Simulation summary

Calculations on SnSb2Te4 (R-3m) with r2SCAN+rVV10 yield a me* of 0.16 m_0.
With r2SCAN+U, we obtain for SrCr3O(PO4)3 (P2_1/m, #11) a mean Bader atomic volume of strontium of 16.7 Å^3, a mean Bader atomic volume of chromium of 8.3 Å^3, a mean Bader atomic volume of phosphorus of 2.8 Å^3 and a mean Bader atomic volume of oxygen of 14.6 Å^3.
Calculations on Sr8Sc (I4/mmm) with r²SCAN yield a number of 3d electrons per scandium atom in filled states of 1.7 and an occupied Sc 3d band center relative to the Fermi level of -0.40 eV.
With r²SCAN, we obtain for TiTaC (C2/m) a ħω_p of 4.21 eV, a vF,rms of 4.41 ×10⁵ m/s, an electrical resistivity times electron MFP of 12.6 ×10⁻¹⁶ Ω m², a minimum plasma frequency of 3.40 eV, a Drude plasma energy (maximum over directions) of 5.24 eV and a ρ × λ (best axis) of 8.12 ×10⁻¹⁶ Ω m².
Calculations on ZrCoRuSn (F-43m, #216) with r²SCAN yield an atomic volume of 16 Å³ per atom.
With r2SCAN+U, we obtain for CdNi2AsO6 (P1, #1) an E above hull of 73 meV atom⁻¹ and a mass per unit volume of 6.43 g/cm³.
With r²SCAN, we obtain for NbMn (Pm-3m, #221) an ε2 at 0.5 eV excluding the intraband (Drude) term of 5.1, an ε2 at 0.75 eV excluding the intraband (Drude) term of 4.0, an ε2 at 1 eV excluding the intraband (Drude) term of 15, an ε2 at 1.25 eV excluding the intraband (Drude) term of 26, an ε2 at 1.5 eV excluding the intraband (Drude) term of 36 and an ε2 at 2 eV excluding the intraband (Drude) term of 50.
Calculations on FrBi(SeO4)2 (R-3, #148) with HSE06 yield a calculated smallest direct band-gap energy Eg,dir of 4.82 eV, a calculated fundamental gap including spin–orbit effects of 4.27 eV and a calculated min. direct gap (incl. SOC) of 4.30 eV.
With r²SCAN, we obtain for Li4NiHgSn2 (P-4m2, #115) a calculated fundamental gap including spin–orbit effects of 0.00 eV.
Calculations on Sr6Au5P (Immm, #71) with r²SCAN yield a ΔHf of -0.8 eV/atom.
With r2SCAN+U+rVV10, we obtain for TlAgCo2Cl6 (C2/c, #15) a mean Bader atomic volume of thallium of 29.9 Å^3, a mean Bader atomic volume of silver of 20.1 Å^3, a mean Bader atomic volume of cobalt of 12.8 Å^3 and a mean Bader atomic volume of chlorine of 29.4 Å^3.
With r²SCAN, we obtain for Ba3Ru2O9 (R-3c, #167) a ρ × λ (worst axis) of 149 ×10⁻¹⁶ Ω m² and a spin polarization P of the electric current of 100 %.
With r²SCAN, we obtain for La7Rh3 (P63mc) an ε2 at 3 eV excluding the intraband (Drude) term of 12 and an ε2 at 5 eV excluding the intraband (Drude) term of 7.1.
Calculations on CaPt3In6 (P2_1/m, #11) with r²SCAN yield a mean net atomic charge of Ca from Bader analysis of 1.40 e, a mean net atomic charge of Pt from Bader analysis of -1.39 e and a mean net atomic charge of In from Bader analysis of 0.46 e.
With r2SCAN+rVV10, we obtain for NH4PO2F2 (Pnma, #62) a number of 2p electrons per nitrogen atom in filled states of 4.2, an occupied N 2p band centre relative to the VBM of -6.16 eV, a number of 1s electrons per hydrogen atom in filled states of 0.4, an occupied H 1s band centre relative to the VBM of -6.33 eV, a number of 3p electrons per phosphorus atom in filled states of 1.1 and an occupied P 3p band centre relative to the VBM of -4.59 eV.
Calculations on Cu3Co3Te2O16 (P1) with r2SCAN+U yield a mass per unit volume of 5.77 g/cm³ and a formation energy per atom including spin-orbit coupling of -0.856 eV/atom.
Calculations on SrAg5Ge2 (Immm, #71) with r²SCAN yield a C44 of 7.6 GPa, a C55 of 31.0 GPa and a C66 of 26.6 GPa.
With r²SCAN, we obtain for Fe4Co3 (I4/mmm, #139) a number of 3d electrons per iron atom in filled states of 6.7, an occupied Fe 3d band center relative to the Fermi level of -3.31 eV, a number of 3d electrons per cobalt atom in filled states of 7.8 and an occupied Co 3d band center relative to the Fermi level of -2.96 eV.
Calculations on C4H20N4O6P2Zn (P21/c) with r2SCAN+rVV10 yield a ratio of bulk modulus to shear modulus of 3.26, a longitudinal acoustic velocity of 4.67 km s⁻¹, a sound velocity vT (shear mode) of 2.18 km s⁻¹, an average sound speed v_avg of 2.45 km s⁻¹, a Debye temperature (ΘD) of 365 K and a κph,min of 1.3 W/(m·K).
With r²SCAN, we obtain for BiMgTeO6 (P-31c) a mean net atomic charge of Bi from Bader analysis of 2.32 e, a mean net atomic charge of Mg from Bader analysis of 1.76 e, a mean net atomic charge of Te from Bader analysis of 3.43 e and a mean net atomic charge of O from Bader analysis of -1.25 e.
With r²SCAN, we obtain for ScPd4Sn (C2/m) a C11 of 227 GPa, a C12 of 141 GPa, a C13 of 83.9 GPa, a C22 of 181 GPa, a C23 of 125 GPa and a C33 of 229 GPa.
Calculations on calcium-ferrite-type CaGa2O4 (Pnma, #62) with r²SCAN yield a ∂Eg/∂p of 48.6 meV/GPa, a calculated dE_g/d ln V of -9.21 eV, a calculated volume deformation potential of the minimum direct band gap of -9.53 eV and an incompressibility K of 189 GPa.
Calculations on CsBaCuBr4 (P21/m) with HSE06 yield a calculated smallest direct band-gap energy Eg,dir of 4.11 eV and a calculated fundamental gap including spin–orbit effects of 4.09 eV.
With r²SCAN, we obtain for V12CrSn3 (Pmmm) a K0 of 128 GPa.
With r²SCAN, we obtain for In2Sn (R-3m, #166) an optical reflectivity R at 450 nm of 87 %, an optical reflectivity R at 550 nm of 86 %, an optical reflectivity R at 633 nm of 84 % and an optical reflectivity R at 650 nm of 83 %.
With r2SCAN+rVV10, we obtain for Rb2HfS4 (Pbca) an energy separation between the two highest valence bands of 0.00 eV.
With r2SCAN+rVV10 shifted to the HSE06 gap, we obtain for CsK2ZrCl8 (P2/m, #10) a static refractive index n(0) of 2.50, a high-frequency dielectric constant of 6.24, a long-wavelength birefringence of 1.819, a birefringence Δn at 589 nm of 1.068, a photon energy at which the direct absorption coefficient reaches 1 μm⁻¹ of 1.62 eV and a calculated absorption threshold measured from the band-gap energy of 0.01 eV.
With r²SCAN, we obtain for ErCo2Si2 (I4/mmm, #139) a dip position in the reflection spectrum of 480 nm and a reflectance at the dip of 38 %.
With r2SCAN+U, we obtain for Mn3Fe2Cr(PO4)6 (P1, #1) a number of 3p electrons per phosphorus atom in filled states of 1.0, an occupied P 3p band centre relative to the VBM of -6.24 eV, a number of 2p electrons per oxygen atom in filled states of 5.1 and an occupied O 2p band centre relative to the VBM of -4.09 eV.
Calculations on K2Pd(CN)4 (P2_1/c, #14) with r²SCAN yield a r2SCAN gap without SOC of 4.26 eV.
Calculations on Cu2Ti3W(PO4)6 (P1, #1) with r2SCAN+U yield an electron effective mass for density of states calculations of 18 m_0, an effective conduction band density of states (300 K) of 1.9e+21 per cm³, an energy offset of the next same-spin conduction band of 0.00 eV, a separation between Ec↑ and Ec↓ of 0.03 eV, a hole density-of-states effective mass of 14 m_0 and a Nv at 300 K of 1.3e+21 per cm³.
Calculations on TlCrTeO6 (P-31c, #163) with r²SCAN yield an electron effective mass for density of states calculations of 0.31 m_0, an effective conduction band density of states (300 K) of 4.3e+18 per cm³, an energy offset of the next same-spin conduction band of 1.45 eV, a hole effective mass of 6.7 m_0, a hole density-of-states effective mass of 9.6 m_0 and a Nv at 300 K of 7.4e+20 per cm³.